First-principles data

[r²SCAN+rVV10] Ag₃CsRb₂Sb₂ (space group No. 166): volume per atom = 33.7 Å3/atom
[r²SCANh] AlNbO₆Sn₂ (space group No. 146): volume per atom = 16.1 Å3/atom
[DFT (r2SCAN)] CuGe₂Ni₇Si₂ (space group No. 189): volume per atom = 11.6 Å3/atom
[DFT (r2SCAN)] SeSi₂Ti₂ (space group No. 129): volume per atom = 17.1 Å3/atom
[DFT (r2SCAN)] Ca₂MgPd₁₃Si₂ (space group No. 107): volume per atom = 16.1 Å3/atom
[DFT (PBEsol)] Co₃GaTa₂ (space group No. 194): volume per atom = 12.8 Å3/atom
[r²SCAN+rVV10] AlKSi₉Te₂Zr₆ (space group No. 115): volume per atom = 19.3 Å3/atom
[DFT (r2SCAN)] Lu₂O₇Os₂ (space group No. 227): volume per atom = 11.7 Å3/atom